Simulation summary

Within r2SCAN+rVV10, PCl3 adsorbed on Si(100)-(2×1), with one OH and one H on each dimer, and every OH on the same side of the row (coverage 0.85 per nm², reacted: split into PCl2 (on Si) and Cl (on Si), 1 P-Cl bond opened) (remark: not checked against measurements; other products may be lower) is found to have an adsorption energy of the reacted state relative to the gas-phase molecule (negative if exothermic) of -1.16 eV.